{"compound": "SeO2", "space_group": "Ama2", "method": "r2SCAN meta-GGA", "remark": "with a line 83% as strong at 691 cm⁻¹", "position of the strongest infrared absorption line [1/cm]": 493}
{"compound": "Ho2CF2", "space_group": "P-3m1", "method": "r2SCAN meta-GGA", "remark": "with a line 94% as strong at 206 cm⁻¹", "position of the strongest infrared absorption line [1/cm]": 378}
{"compound": "Cs2OsONI5", "space_group": "I4mm", "method": "r2SCAN+rVV10", "position of the strongest infrared absorption line [1/cm]": 1823, "maximum IR mode intensity [km/mol per formula unit]": 1471, "total IR intensity per unit volume [km/mol per Å³]": 4.66, "relative contribution of the strongest band to the total infrared intensity [%]": 87, "highest zone-centre vibrational wavenumber excluding the longitudinal-optical (LO) shift [1/cm]": 1823}
{"compound": "LiNiF3", "space_group": "Imm2", "method": "PBE+U", "position of the strongest infrared absorption line [1/cm]": 306, "maximum IR mode intensity [km/mol per formula unit]": 309, "total IR intensity per unit volume [km/mol per Å³]": 23.22, "relative contribution of the strongest band to the total infrared intensity [%]": 24, "highest zone-centre vibrational wavenumber excluding the longitudinal-optical (LO) shift [1/cm]": 426}
{"compound": "Sc(SCN)S", "space_group": "P21/m", "method": "r2SCAN+rVV10", "position of the strongest infrared absorption line [1/cm]": 1921, "maximum IR mode intensity [km/mol per formula unit]": 3377, "total IR intensity per unit volume [km/mol per Å³]": 54.76, "relative contribution of the strongest band to the total infrared intensity [%]": 62, "highest zone-centre vibrational wavenumber excluding the longitudinal-optical (LO) shift [1/cm]": 1990}